Simulation summary

crystal	symmetry	theory	remark	result
Hf5CrN6	C2/m	r2SCAN	not the ground state	density of states within about 0.4 eV of the Fermi level 0.340 states/eV per atom; spin polarisation near the Fermi level 12.35 %; largest spin moment on one atom 2.381 μB
NiAl4	P3121	PBEsol	-	density of states within about 0.4 eV of the Fermi level 0.359 states/eV per atom